clean β-Mo<sub>2</sub>N(001), ordered monolayer of the thiol C4H10S (R-SH → RS* + ½ H2, R = butyl), coverage 5.54 molecules nm⁻², 1 per surface cell by rev-vdW-DF2 (remark: this kind of calculation missed its lab check; r2SCAN+rVV10's magnetism here may be an artefact; such changes were mostly too negative) => overlayer-induced change in work function ΔW -1.40 eV
C<sub>96</sub>H<sub>54</sub> model of a-C:H at 36 at% H, reaction C=C + HBr → C(Br)-CH of one molecule with one C=C bond, at one 1.37 Å bond picked for a low product, with the attacked C bonded to 1 H and 2 C, and the double bond's other C to 3 C at angles of 108° and 127° to the bond by PBE0-D3(BJ) on r2SCAN+rVV10 geometries (remark: barely checked against measurements; the glass is a bond-switching model; probably about 0.2 eV too low, to judge by coupled cluster on molecules; the highest of 2 saddles) => E<sub>TS</sub> (vs. free gas + empty glass) 1.32 eV